Simulation summary

crystal  case  method  remark  adsorption energy, defined as E(adsorbate/surface) − E(surface) − E(free adsorbate) [eV]
SiH2(NMe2)2 adsorbed on amorphous SiO2 with 4.1 OH per nm²  0.69 intact molecules per nm²  RPBE-D3//r2SCAN+rVV10  the same calculation in r2SCAN+rVV10 missed its lab check; one small patch, and a learned potential made the glass; the surface is metastable, as it has a lower form  -1.01
HCHO adsorbed on the clean m-HfO2(-111) surface  0.76 intact molecules per nm²  ωB97M-V//r2SCAN+rVV10  a bond of the surface opens  -1.81